Computed values

polar Pca2₁ phase of Hf0.5Zr0.5O2 with 6.25 cat.% Mg and 6.25 cat.% W, fully relaxed, one Hf14Zr14Mg2W2O64 SQS, uniform switching through the tetragonal P4_2/nmc structure | LDA (remark: not checked against measurements; the tetragonal structure is distorted) | switching barrier 43.9 meV per formula unit | energy of the reversed state relative to the start, with the dopants left in place -3.2 meV per formula unit | spontaneous polarization (half the charge switched along c) 56.2 μC/cm²
atomic N on the Si/Ti-terminated TiSi(210) surface, axes b < c < a, 1.0 N atoms/nm², most stable site | rev-vdW-DF2 (remark: this method missed its lab check on pure metals) | adsorption energy (N taken from gaseous NH3 minus 3/2 H2, negative if exothermic) -0.39 eV